Computed values

Compound; Symmetry; Case; Theory; Remark; Ionization energy [eV]
Zn3InGaO6; R3m; (11-20) surface, ending in Zn3InGaO6 over Zn3InGaO6, from the bulk band edges; r2SCAN meta-GGA; -; 6.03
cadmium tin diphosphide chalcopyrite; -; (1 1 0) facet, CdSnP₂ termination above CdSnP₂, from the bulk band edges; r2SCAN+rVV10; -; 5.36
wurtzite-derived Mg2SbN3; Cmc21; (100) surface, ending in Mg over N, from the bulk band edges; HSE06 hybrid DFT; -; 5.51
ZnAlAsS; R3m; (112̄0) facet, ZnAlAsS termination above ZnAlAsS, from the bulk band edges; r2SCAN meta-GGA; -; 5.62
ScSbS3; P21/m; (001) surface, ending in 2 S over Sb, from the bulk band edges; HSE06 hybrid DFT; -; 5.88
CuAl2AsSe2; I-4m2; (001) surface, ending in half a plane of Cu over Se, from the bulk band edges; r2SCAN meta-GGA; -; 4.82
lead zirconate titanate 50/50 (Pb₂ZrTiO₆); Cm; (0 1 0) facet, a half layer of O termination above Pb₂ZrTiO₂, from the bulk band edges; HSE06 hybrid DFT; -; 6.75
ZnB3O4(OH)3; P21/c; (100) surface, ending in O over BH, from the bulk band edges; HSE06 hybrid DFT; -; 8.90
MgNi₂O₃; Immm; (1 0 3) facet, MgNi₂O₃ termination above MgNi₂O₃, from the bulk band edges; r2SCAN+U; -; 5.18
MgNi₂O₄; I4₁/a; (1 0 1) facet, 2 O termination above Mg, from the bulk band edges; HSE06 hybrid DFT; -; 7.06
LaOS; Cmce; (1 0 0) facet, a half layer of S termination above La, from the bulk band edges; r2SCAN meta-GGA; -; 5.55
Ag₂Al₂SeS₃; C2; (1 1 0) facet, Ag termination above S and Ag, from the bulk band edges; r2SCAN meta-GGA; -; 5.97
Ba3Te4O11; P-1; (010) surface, ending in Ba over O, from the bulk band edges; HSE06 hybrid DFT; -; 5.32
SrCaCrF₇; Pnma; (0 0 1) facet, Ca termination above 2 F, from the bulk band edges; r2SCAN+U; -; 5.29
CuAlTeSe; Cc; (1 1 0) facet, Cu termination above Te, from the bulk band edges; r2SCAN meta-GGA; -; 4.95
Rb₂Se₃; Cmc2₁; (0 1 0) facet, Rb termination above Rb and 2 Se, from the bulk band edges; r2SCAN+rVV10; -; 3.30
Sr₂FeTaO₆; P2₁/c; (0 0 1) facet, 2 O termination above FeTa, from the bulk band edges; r2SCAN+U; -; 6.39
A-type yttrium sesquioxide; -; (101̄1) facet, a half layer of O termination above Y, from the bulk band edges; HSE06 hybrid DFT; -; 6.84
bismuth tetrathiophosphate (BiPS₄); Ibca; (1 1 2) facet, S termination above S, a half layer of S and 2 S, from the bulk band edges; HSE06 hybrid DFT; -; 6.88
ZnIn₂SnP₄; I4̄2m; (1 1 0) facet, ZnSnP₂ termination above P, from the bulk band edges; HSE06 hybrid DFT; -; 5.67
Ba₂GeS₄; Pnma; (0 1 0) facet, S termination above Ba₂GeS₂, from the bulk band edges; HSE06 hybrid DFT; -; 6.28
ferric antimonate (FeSbO₄); Cmmm; (1 3 1) facet, O termination above O and FeSb, from the bulk band edges; r2SCAN+U; -; 7.10
CuCo₃(PO₄)₄; Pm; (1 0 1̄) facet, 2 O termination above O and Co, from the bulk band edges; r2SCAN meta-GGA; -; 8.39
beryllium polyphosphate (BeP₂O₆); C222₁; (1 1 0) facet, O termination above O, P, O and BePO, from the bulk band edges; HSE06 hybrid DFT; -; 11.71
calcium monophosphide (CaP); P6̄2m; (112̄0) facet, 2 Ca termination above Ca and 6 P, from the bulk band edges; HSE06 hybrid DFT; The ionisation energy lies outside the usual range, so it may be wrong; 2.26
Sr3BiAlO6; P21/c; (010) surface, ending in O over SrBi, from the bulk band edges; HSE06 hybrid DFT; -; 3.75
AgTa₂F₁₂; P1̄; (0 0 1) facet, F termination above F and TaF, from the bulk band edges; HSE06 hybrid DFT; -; 10.80
Al2HfO5; Cmcm; (010) surface, ending in 2 O over 2 Al, from the bulk band edges; r2SCAN meta-GGA; -; 8.60
CuGaSeS; I212121; (101) surface, ending in Se over Ga, from the bulk band edges; r2SCAN meta-GGA; -; 5.18
KC₆HO₄Cl₂·2H₂O; P2₁/c; (0 1 1) facet, H (out of CHO) termination above O (out of CHO), H₂Cl (out of C₂H₂OCl), H, a half layer of O, C₂O (out of C₂H₂OCl), HO, CH (out of CHO), C, 2 O, HO, C₂HCl, CO (out of CHO) and KO, from the bulk band edges; HSE06 hybrid DFT; -; 6.39
SrCuSbOSe₂; P2₁/m; (1 0 0) facet, Se termination above Sb, from the bulk band edges; HSE06 hybrid DFT; -; 5.66
lutetium disilicate (Lu₂Si₂O₇); P4₃2₁2; (1 0 0) facet, O (out of LuSiO₂) termination above a half layer of O, a half layer of O and LuSiO, from the bulk band edges; HSE06 hybrid DFT; -; 9.34